compound  case  theory  remark  E<sub>b</sub> (positive if bound) vs. interstitial F 5.4 Å into amorphous In<sub>3</sub>GaZn<sub>2</sub>O<sub>8</sub>, E<sub>F</sub> at the valence band maximum of amorphous In<sub>3</sub>GaZn<sub>2</sub>O<sub>8</sub> [eV]  E<sub>b</sub> (positive if bound) vs. interstitial F 5.4 Å into amorphous In<sub>3</sub>GaZn<sub>2</sub>O<sub>8</sub>, E<sub>F</sub> at mid-gap of amorphous In<sub>3</sub>GaZn<sub>2</sub>O<sub>8</sub> [eV]
O-deficient site (V_O) with added F close to the a-HfO<sub>2</sub>/a-In<sub>3</sub>GaZn<sub>2</sub>O<sub>8</sub> interface  depth in a-In<sub>3</sub>GaZn<sub>2</sub>O<sub>8</sub> = 0.5 Å, relative to interface 2  HSE  one site in one model; the defect moves or rebonds away from this site; a lower structure may be missing; not checked against measurements  1.59  1.59